La28Pd11Ge (Cm) was studied in r2SCAN, where its D_calc equals 6.88 g/cc, its formation energy with respect to competing phases equals 5 meV/atom, its cohesive energy of the solid equals 4.52 eV per atom and its Fermi-level density of states equals 1.04 per eV per atom.

Within r2SCAN, NbRu2Be (Fm-3m) is found to have a D_calc of 9.34 g/cc, a formation energy with respect to competing phases of 69 meV/atom, a cohesive energy of the solid of 6.05 eV per atom and a Fermi-level density of states of 0.69 per eV per atom.

Within r2SCAN, NbSb3O7 (C2221) is found to have a D_calc of 5.81 g/cc, a formation energy with respect to competing phases of 155 meV/atom and a cohesive energy of the solid of 4.83 eV per atom.

Within r2SCAN, Pr2Ni3Ga (Imm2) is found to have a D_calc of 7.48 g/cc, a formation energy with respect to competing phases of 28 meV/atom and a Fermi-level density of states of 0.72 per eV per atom.

NaBaRhH6 (F-43m) was studied in r2SCAN, where its D_calc equals 3.80 g/cc, its formation energy with respect to competing phases equals -25 meV/atom and its cohesive energy of the solid equals 3.07 eV per atom.

Within r2SCAN, Cr8O21 (P-1) is found to have a D_calc of 3.09 g/cc, a formation energy with respect to competing phases of 25 meV/atom and a cohesive energy of the solid of 4.84 eV per atom.

Na3GdI3Br3 (Cm) was studied in r²SCAN+rVV10, where its D_calc equals 4.14 g/cc, its formation energy with respect to competing phases equals 25 meV/atom and its cohesive energy of the solid equals 3.35 eV per atom.

Within r²SCAN+U+rVV10, Cu5O2(PO4)2 (P-1) is found to have a D_calc of 4.89 g/cc.

ordered Ga0.75Al0.25P (I-42m) was studied in r²SCAN+rVV10, where its D_calc equals 3.70 g/cc, its formation energy with respect to competing phases equals 3 meV/atom and its cohesive energy of the solid equals 3.94 eV per atom.

Within r²SCAN+rVV10, LiBaPb11 (C2/m) (no spin) is found to have a D_calc of 9.95 g/cc, a cohesive energy of the solid of 3.09 eV per atom and a Fermi-level density of states of 0.327 per eV per atom.

In experiments on K2HfF6 (C2/c), the density is 4.76 g/cm³. Within r2SCAN, K2HfF6 (C2/c) is found to have a D_calc of 4.80 g/cc, a formation energy with respect to competing phases of -12 meV/atom and a cohesive energy of the solid of 5.19 eV per atom.

LiB (R-3m) was studied in r²SCAN+rVV10, where its D_calc equals 1.33 g/cc, its formation energy with respect to competing phases equals 44 meV/atom, its cohesive energy of the solid equals 4.15 eV per atom and its Fermi-level density of states equals 0.14 per eV per atom.

AgMnF4 (P21/c) was studied in r²SCAN+U, where its D_calc equals 5.08 g/cc and its formation energy with respect to competing phases equals -13 meV/atom.

ScZr3BN3 (Pm-3m) was studied in r2SCAN, where its D_calc equals 6.17 g/cc, its formation energy with respect to competing phases equals 26 meV/atom, its cohesive energy of the solid equals 6.94 eV per atom and its Fermi-level density of states equals 0.16 per eV per atom.

Within r2SCAN, Ti2VO5 (C2/c) is found to have a D_calc of 4.46 g/cc, a formation energy with respect to competing phases of 5 meV/atom and a cohesive energy of the solid of 6.64 eV per atom.

Within r2SCAN, AgBiOTe (P4/nmm) is found to have a D_calc of 9.00 g/cc and a cohesive energy of the solid of 3.19 eV per atom.

NiVO4 (C2/c) was studied in r2SCAN, where its D_calc equals 4.35 g/cc, its formation energy with respect to competing phases equals 61 meV/atom and its cohesive energy of the solid equals 5.30 eV per atom.

Within r2SCAN, NaBiO2 (C2/c) is found to have a D_calc of 7.07 g/cc, a formation energy with respect to competing phases of -19 meV/atom and a cohesive energy of the solid of 3.74 eV per atom.

CsCl-type PdIn was studied in r2SCAN, where its D_calc equals 10.53 g/cc, its formation energy with respect to competing phases equals 6 meV/atom, its cohesive energy of the solid equals 3.82 eV per atom and its Fermi-level density of states equals 0.31 per eV per atom.

Measurements on NaFeO2 (Pna21) find a density of 3.36 g/cm³ (β, orthorhombic, calculated from X-ray cell). Within r²SCAN+U, beta-NaFeO2 is found to have a D_calc of 3.39 g/cc.

Experimentally, CaSiO3 (C2/c) has a density of 2.905 g/cm³ (α, pseudowollastonite). Within r2SCAN, two-layer pseudowollastonite (CaSiO3) (C2/c) is found to have a D_calc of 2.92 g/cc, a formation energy with respect to competing phases of 17 meV/atom and a cohesive energy of the solid of 6.31 eV per atom.

Fe3CoB4 (Pm) was studied in r2SCAN, where its D_calc equals 7.03 g/cc, its formation energy with respect to competing phases equals 30 meV/atom, its cohesive energy of the solid equals 5.66 eV per atom and its Fermi-level density of states equals 0.41 per eV per atom.

Within r2SCAN, Pr2CuS (Pnma) (no spin) is found to have a D_calc of 6.29 g/cc and a Fermi-level density of states of 0.49 per eV per atom.

Within r2SCAN, Sc3Ni6Pb5 (Immm) is found to have a D_calc of 10.01 g/cc, a formation energy with respect to competing phases of 150 meV/atom, a cohesive energy of the solid of 4.03 eV per atom and a Fermi-level density of states of 0.81 per eV per atom.